crystal, symmetry, case, functional, remark, "ν_res, lowest resonant scattering frequency of phonons, sharp or broad, from phase shifts [THz]"
alpha-Al2O3, R-3c, "interstitial Cu, charge +2, 1 unpaired electron", r2SCAN + T-matrix, not checked against measurements; the defect's scattering is probably a little low; a charged defect's resonance can depend on the cell's size; leaves out scattering by the defect's spin or reorientation, 3.2